MgAl2GeO6 in P-3m1 (-0.8% biaxial strain in the (0001) plane) was studied in HSE06+D3, where its calculated lowest direct band-gap energy E_dir equals 1.903 eV, its strain energy equals 1.991 meV/atom and its direction-averaged in-plane stress σip (positive for tension) equals -3.652 GPa.
thortveitite-type Mg2As2O7 in C2/m (+2% uniaxial strain along [010], other dimensions held) was studied in DFT (r2SCAN), where its calculated lowest direct band-gap energy E_dir equals 4.043 eV.
Within DFT (r2SCAN), tetragonal Ag1 C2 Rb1 in P4₂/mmc is found to have a calculated lowest direct band-gap energy E_dir of 2.838 eV.
trigonal F6 Li2 Sn1 in P321 (+2% biaxial strain parallel to (10-10), zero out-of-plane strain) was studied in evGW0@r2SCAN, where its calculated lowest direct band-gap energy E_dir equals 10.70 eV.
rhombohedral As1 Se3 Tl3 in R3m (uniaxial strain ∥ [1-100]: +2.25%, transverse dimensions constant) was studied in GW (G₀W₀@PBEsol), where its calculated lowest direct band-gap energy E_dir equals 1.074 eV. When unstrained As1 Se3 Tl3 (R3m) is measured, the band gap is 1.3 eV.
Within B3PW91, cristobalite-type GeO₂ in P4₁2₁2 (uniaxial strain ε = -1.6% along [110]) is found to have a calculated lowest direct band-gap energy E_dir of 5.575 eV. When unstrained GeO2 (rutile, P42/mnm) is measured, the band gap is 4.6 eV.
Within mBJ, RbPbGeO3F in P-6m2 is found to have a calculated lowest direct band-gap energy E_dir of 4.356 eV.
Within WC, rhombohedral B1 Cd1 Cl2 Cs1 O3 Zn1 in R3 (at 0.5 gigapascals) is found to have a calculated lowest direct band-gap energy E_dir of 3.730 eV.
triclinic Ag3 Cu1 S8 Si2 Zn2 in P1 was studied in DFT-PBEsol, where its calculated lowest direct band-gap energy E_dir equals 1.253 eV.
Within HSEsol, rhombohedral Na1 Sb1 Se2 in R-3m is found to have a calculated lowest direct band-gap energy E_dir of 1.415 eV. When Na1 Sb1 Se2 (Fm-3m) is measured, the band gap is 1.3 eV (298 K, approximate).
Within GW (G₀W₀@HSE06), orthorhombic Ba1 O4 Sn1 Sr1 in Cmc2₁ is found to have a calculated lowest direct band-gap energy E_dir of 5.259 eV.
Within RS-DDH, Ca3WO6 in P21/c (at 4.5 GPa) is found to have a calculated lowest direct band-gap energy E_dir of 5.556 eV.